Within r2SCAN+rVV10, Hg$_5$S$_4$Te (P3m1, trigonal) is found to have a states at Fermi level with spin-orbit coupling of 0.05 per eV per atom. Within r2SCAN+rVV10, BiF$_6$Sr (R-3m, rhombohedral) is found to have a states at Fermi level with spin-orbit coupling of 0.15 per eV per atom. As$_2$Cu$_9$S$_{12}$Sb (I-42m, tetragonal) was studied in r2SCAN meta-GGA, where its states at Fermi level with spin-orbit coupling equals 0.06 per eV per atom. Within r2SCAN meta-GGA, HfAs2 (Pnma) is found to have a states at Fermi level with spin-orbit coupling of 0.09 per eV per atom.